Computed values

Within r2SCAN meta-GGA, YZrAs2 (R-3m) is found to have an elastic shear modulus of 64 GPa and a Young modulus of 160 GPa. Be31ZnC16 (No. 217) was studied in r2SCAN meta-GGA, where its elastic shear modulus equals 223 GPa and its Young modulus equals 491 GPa.